{"compound": "Al1 As1 In1 P1", "space_group": "Pmm2", "method": "hybrid DFT (HSE06)", "E_form [eV per atom]": -0.50}
{"compound": "Ge1 Mg2 N4 Sn1", "space_group": "Pmn21", "system": "ε_[100] = -0.5%, uniaxial", "method": "DFT (r2SCAN)", "low-frequency dielectric constant": 9.1}